tetragonal Cd4S2SeTe (P-4m2)
functional: revTPSS
directionally averaged hole effective mass (harmonic mean): 0.234 m₀

KTaO3 (Pm-3m)
functional: DFT (PBEsol)
remark: doubtful
directionally averaged hole effective mass (harmonic mean): 1.432 m₀

C7H8O2Te (P-1), at 4 GPa
functional: HLE17
remark: doubtful
directionally averaged hole effective mass (harmonic mean): 1.810 m₀

triclinic C8H5ClN4 (P-1)
functional: r²SCAN+D3(BJ)-ATM
directionally averaged hole effective mass (harmonic mean): 2.111 m₀

orthorhombic KTlAu2I4 (potassium thallium gold iodide) (I222), -3.6% biaxial strain in (010), no Poisson relaxation
functional: DFT (PBEsol)
directionally averaged hole effective mass (harmonic mean): 1.412 m₀
elastic strain energy: 10.25 meV per atom
average in-plane stress (tensile positive): -1.340 GPa

CH3GeNO (Pnma), at 2 GPa
functional: DFT-LDA
directionally averaged hole effective mass (harmonic mean): 2.395 m₀

tetragonal Bi2Cu2O4Se2Zr (I4/mmm)
functional: HLE17
directionally averaged hole effective mass (harmonic mean): 0.902 m₀

monoclinic In2O7Si2 (P2_1/m)
functional: DFT (PBEsol)
remark: doubtful
directionally averaged hole effective mass (harmonic mean): 3.775 m₀

C4H4BI3N2 (P-1)
functional: HSE06+D3(BJ)
remark: doubtful
directionally averaged hole effective mass (harmonic mean): 1.531 m₀

Al6Se5S (P3m1), at 2 GPa
functional: r²SCAN+D3(BJ)
directionally averaged hole effective mass (harmonic mean): 0.437 m₀

rhombohedral Br2IRb (R-3m), ε = +2.4% along [0001], all other strain components zero
functional: r2SCAN meta-GGA
remark: doubtful
directionally averaged hole effective mass (harmonic mean): 2.255 m₀

Li5SbO5 (C2/m)
functional: DFT (PBEsol)
remark: doubtful
directionally averaged hole effective mass (harmonic mean): 1.395 m₀